Computed values

| compound | system | theory | remark | elastic dipole P at charge +1, Fermi level at the valence band maximum, with P$_{ij}$ = P δ$_{ij}$ (positive for expansion of the host) [eV] |
|---|---|---|---|---|
| ZnTe | Sn$_{\mathrm{Zn}}$ center, lowest-energy configuration for each charge state | DD-r2SCAN | not checked against measurements | 8.2 |